Simulation summary

We ran PBE0-D3(BJ) on r2SCAN+rVV10 geometries on one CO2 molecule in low-density amorphous SiO2 (site of lowest insertion energy in one supercell, nearest atom of the unperturbed glass 3.04 Å from its center, tightest contact O–O 2.95 Å) (remark: not checked against measurements; the glass is a bond-switching model) and found that its solution energy E_sol (gas-phase reference, negative = bound) is -0.37 eV.
We ran r2SCAN meta-GGA on an extra Ga atom in borosilicate glass with four B to 15 Si (charge 0, mean over cells' lowest sites) (remark: not checked against measurements; the glass is a bond-switching model) and found that its solution energy with respect to elemental bulk Ga is 2.42 eV and its solution energy relative to a free Ga atom is -0.42 eV.
We ran optB86b-vdW on r2SCAN geometries on ruthenium at the niobium position in niobium monocarbide in Fm-3m, #225 (chemical potentials bounded by the elemental phases or spontaneous vacancy formation, competing compounds not considered) (remark: not checked against measurements) and found that its Ru impurity formation energy in the Nb-rich limit, referenced to bulk Ru is 2.04 eV and its Ru impurity formation energy in the C-rich limit, referenced to bulk Ru is 1.92 eV.
When aluminum at the molybdenum position in molybdenum mononitride in Pnma, #62 is calculated with r2SCAN meta-GGA (remark: not checked against measurements; the perfect host can distort, which makes this less sure), the E_sol(Al), μ_Al = E_bulk(Al), μ_Mo = E_bulk(Mo) is -0.37 eV.
We ran PBEsol on r2SCAN geometries on tungsten at the tantalum position in Ta4N3 in I4/mmm, #139 (ordered alloy, lowest-energy inequivalent site, rich limits from the pure elements or spontaneous vacancy formation, competing phases ignored) (remark: not checked against measurements) and found that its W impurity formation energy in the Ta-rich limit, referenced to bulk W is 1.12 eV and its W impurity formation energy in the N-rich limit, referenced to bulk W is 0.11 eV.
We ran r2SCAN+rVV10 on rescaled r2SCAN geometries on C trapped at a vacancy of Rh in rhodium aluminide in Pm-3m, #221 (C coordinated by 4 Al and 1 Rh, vacancy formation energy included, C from CH4 releasing H2, removed Rh referenced to elemental Rh) (remark: not checked against measurements) and found that its heat of solution without zero-point correction is 6.43 eV and its impurity solution energy after r2SCAN zero-point correction is 5.86 eV.
When amorphous SiO2 with one added Be atom (q = 0, average of the lowest-energy sites of the cells) is calculated with HSE06 on r2SCAN geometries (remark: not checked against measurements; a learned potential made the glass), the solution energy relative to a free Be atom is -3.42 eV.
We ran r2SCAN+rVV10 on r2SCAN geometries on amorphous InGaZnO4 with one added In atom (q = +3 e, Fermi level in mid-gap, arithmetic mean over the global-minimum sites of the cells) (remark: not checked against measurements; a learned potential made the glass) and found that its solution energy with respect to elemental bulk In is -2.96 eV and its solution energy relative to a free In atom is -5.61 eV.
When the nitrogen interstitial in iron in Im-3m, #229 (FM order, most stable configuration, 6 Fe around N, N from NH3 decomposition with H2 evolution) is calculated with RPBE (remark: this method missed its lab check on heats of solution), the heat of solution without zero-point correction is 1.14 eV and the E_sol (with ZPE) is 0.73 eV.
We ran PBEsol on r2SCAN geometries on thallium interstitial in methylated silica glass (SiCOH) with two methyls per three silicon atoms (q = 0, average of the lowest-energy sites of the cells) (remark: not checked against measurements; the glass is a bond-switching model) and found that its solution energy with respect to elemental bulk Tl is 2.12 eV and its solution energy relative to a free Tl atom is -0.27 eV.
When F trapped at a vacancy of Ta in ditantalum nitride in P-31m, #162 (F adjacent to 3 Ta and 3 N, including the cost of creating the Ta vacancy, relative to gas-phase F2 and pure tantalum) is calculated with RPBE on rescaled r2SCAN geometries (remark: not checked against measurements), the heat of solution without zero-point correction is -0.05 eV and the impurity solution energy after r2SCAN zero-point correction is -0.01 eV.
We ran PBE0-D3(BJ) on r2SCAN+rVV10 geometries on one H2 molecule in low-k organosilicate glass (SiCOH) with a 1:1 CH3:Si ratio (Si22C22O33H66 supercell) (site of lowest insertion energy in one supercell, nearest atom of the unperturbed glass 2.7 Å from its center, tightest contact H–H 2.54 Å) (remark: not checked against measurements; the glass is a bond-switching model) and found that its solution energy E_sol (gas-phase reference, negative = bound) is -0.12 eV.
When interstitial Mo in ZrN in Fm-3m is calculated with optB86b-vdW on r2SCAN geometries (remark: not checked against measurements), the Mo defect formation energy (reference: elemental bulk Mo) is 9.65 eV.
We ran r2SCAN+rVV10 on rescaled r2SCAN geometries on the nitrogen interstitial in titanium monosilicide in Pnma, #62 (ground-state configuration, N adjacent to 4 Ti and 2 Si, N2 gas as the N reservoir) (remark: not checked against measurements) and found that its heat of solution without zero-point correction is 0.41 eV and its impurity solution energy after r2SCAN zero-point correction is 0.41 eV.
When amorphous Ir45Ta55 with one added Ru atom (relaxation started from the biggest holes in the network, averaged over sites) is calculated with PBEsol on r2SCAN geometries (remark: not checked against measurements; a learned potential made the glass), the solution energy with respect to elemental bulk Ru is -0.08 eV and the transition-state solution energy for the easiest hop, relative to bulk ruthenium is 1.40 eV.
When an extra Cu atom in borosilicate glass with four B to 15 Si (charge +1, Fermi level at mid-gap, mean over cells' lowest sites) is calculated with r2SCAN meta-GGA (remark: not checked against measurements; the glass is a bond-switching model), the solution energy with respect to elemental bulk Cu is 2.09 eV and the solution energy relative to a free Cu atom is -1.81 eV.
We ran rev-vdW-DF2 on r2SCAN+rVV10 geometries on one NH3 molecule in Si4O5N2 in non-crystalline form (lowest-energy site in one cell, centered 2.17 Å from the nearest atom of the pristine glass, shortest contact N–Si 1.98 Å) (remark: not checked against measurements; a learned potential made the glass) and found that its solution energy E_sol (gas-phase reference, negative = bound) is -1.06 eV.
We ran PBEsol on r2SCAN geometries on Sb dissolved interstitially in amorphous silicon nitride SiN:H with 20% H (q = -1 e, Fermi level in mid-gap, arithmetic mean over the global-minimum sites of the cells) (remark: not checked against measurements; the glass is a bond-switching model; the guest binds to a flaw of the glass in some cells) and found that its solution energy with respect to elemental bulk Sb is 1.69 eV and its solution energy relative to a free Sb atom is -1.41 eV.
When amorphous Zr2Al2O7 with one added Ru atom (q = 0, average of the lowest-energy sites of the cells) is calculated with PBEsol on r2SCAN geometries (remark: not checked against measurements; a learned potential made the glass), the solution energy with respect to elemental bulk Ru is 3.10 eV and the solution energy relative to a free Ru atom is -4.67 eV.
When Br trapped at a vacancy of Cu in copper dialuminide in I4/mcm, #140 (Br coordinated by 6 Al and 2 Cu, one Al displaced from its own site onto the Cu sublattice, vacancy formation energy included, Br supplied by HBr with H2 released, removed Cu referenced to elemental Cu) is calculated with r2SCAN+rVV10 on rescaled r2SCAN geometries (remark: not checked against measurements), the heat of solution without zero-point correction is 2.94 eV and the impurity solution energy after r2SCAN zero-point correction is 2.94 eV.
We ran r2SCAN meta-GGA on magnesium at the silicon position in nickel monosilicide in Pnma, #62 (remark: not checked against measurements) and found that its E_sol(Mg), μ_Mg = E_bulk(Mg), μ_Si = E_bulk(Si) is 0.55 eV.
When one H2O molecule in HfO2 in non-crystalline form (lowest-energy site in one cell, centered 2.21 Å from the nearest atom of the pristine glass, shortest contact H–O 1.47 Å) is calculated with r2SCAN on r2SCAN+rVV10 geometries (remark: not checked against measurements; a learned potential made the glass; bonds of the glass change; for the intact gas, which may also react with the glass), the solution energy E_sol (gas-phase reference, negative = bound) is -0.30 eV.
When one He atom in a-SiO2 (1 OH per 6 Si, Si36O75H6 supercell) (at one cell's lowest site, centred 3.2 Å from the nearest atom of the undisturbed glass, closest contacts He to O 3.20 Å and He to O 3.35 Å) is calculated with rev-vdW-DF2 on r2SCAN+rVV10 geometries (remark: not checked against measurements; the glass is a bond-switching model), the solution energy E_sol (gas-phase reference, negative = bound) is -0.06 eV.
We ran r2SCAN+rVV10 on r2SCAN geometries on an extra Ga atom in amorphous AlN (charge 0, mean over cells' lowest sites) (remark: not checked against measurements; a learned potential made the glass; charge or spin leaves the guest in some cells) and found that its solution energy with respect to elemental bulk Ga is 1.85 eV and its solution energy relative to a free Ga atom is -1.18 eV.